Compound & Space group & Case & Functional & Remark & Result \\
\hline
GaPOS$_3$ & P1, #1 & Cl at the O position, doped with 16.7% chlorine & DFT-r2SCAN & - & net spin moment of the cell 1 μB; largest spin moment on one atom 0.256 μB \\
Rh$_2$Co$_3$Ni & C2/m, #12 & - & SevenNet-l3i5 (machine-learned potential) & - & volume 12 Å³/atom \\
In$_2$AlPAs$_2$ & P1, #1 & neutral vacant In site (site 4 of 4), 24-atom simulation cell, with respect to the elemental phases & DFT-PBEsol & doubtful & formation energy 3.6 eV \\
Cu$_3$AsS$_4$ & P$\bar{4}$3m, #215 & neutral antisite As on the S sublattice, 32-atom simulation cell, with respect to the elemental phases & MACE-MPA-0 (machine-learned potential) & - & formation energy 0.6 eV \\